{"formula": "copper", "sg": "Fm-3m, no. 225", "case": "Ru-F pair (Ru on Cu's site and F on Cu's site), 108-site supercell, 2.90 Å apart, on lattice sites 2.53 Å apart, sharing no host neighbours", "xc": "r²SCAN", "shortest F-Cu distance [Å]": 2.18, "displacement of F off the lattice site [Å]": 0.45}